DFT results

tetragonal Ba4SbSn (I4mm, No. 107) by r2SCAN meta-GGA (remark: the magnetic order is undecided) => net moment 0.11 μB/atom
rhombohedral Ag3O6SbZn2 (R-3c, No. 167) by r2SCAN meta-GGA => net moment 0.00 μB/atom
rhombohedral Cr2O11Sb2 (R32, No. 155) by r2SCAN+U => net moment 0.00 μB/atom
monoclinic Ca5MnO6 (C2/m, No. 12) by r2SCAN+U => net moment 0.00 μB/atom